Computed values

hexagonal Ge$_{3}$C (space group #186), Cu$_\text{i}^{0}$, 32-atom cell | GGA-PBEsol | largest displacement magnitude among host-lattice atoms 0.483 Å
Sn2GeSi5 (space group R3m) | GGA-PBEsol | a-axis lattice constant 4.057 Å | c lattice constant 39.90 Å
monoclinic PtGeO$_{3}$ (space group #9), (010) surface plane, 17.6 Å film | r²SCAN | ionization energy 5.94 eV
monoclinic SiGe$_{2}$N$_{4}$ (space group #11), (010) surface plane, 7.6 Å film | GGA-PBEsol | E$_{vac}$ − E$_{CBM}$ 5.00 eV
monoclinic Sc$_{7}$Cl$_{10}$ (heptascandium decachloride) (space group #12), Vac$_\text{Sc}^{0}$ (site 3 of 4), 51-atom cell, Cl-rich | r²SCAN | E$_{f}$ -3.19 eV
MoPt2-type Ni$_{2}$V, (001) surface plane, 3.7 Å film | DFT-LDA | workfunction 5.35 eV
WTa, (100)-oriented slab, about 8 Å thick, with Ti for the outermost Ta | r²SCAN | mean density of states in a window of roughly ±0.2 eV centred on E$_{F}$ 1.090 states/eV per atom
rhombohedral GaZnPtSr (space group #160) | GGA-PBEsol | frequency of the lowest Γ-point optical mode (negative values denote imaginary frequencies) 76.29 cm^-1
tetragonal NbTaHfC$_{3}$ (space group #107) | r2SCAN+D3(BJ) | mean density of states in a window of roughly ±0.4 eV centred on E$_{F}$ 0.298 states/eV per atom
tetragonal rutile vanadium dioxide, (100) surface plane, 4.5 Å film | r²SCAN | mean density of states in a window of roughly ±0.2 eV centred on E$_{F}$ 0.334 states/eV per atom | spin polarisation in the vicinity of the Fermi level 100 % | maximum spin magnetic moment on a single atom 1.088 μB
rhombohedral GaInSc$_{2}$O$_{6}$ (space group #146) | RPBE (remark: doubtful: it includes the strain energy of another functional's geometry) | ΔH$_{mix}$ relative to ScInO$_{3}$ (R$\bar{3}$) and ScGaO$_{3}$ (R$\bar{3}$) 8.672 meV atom⁻¹
SrCaN (space group P2/m), (110) surface, 12.6 Å film | r²SCAN | workfunction 2.19 eV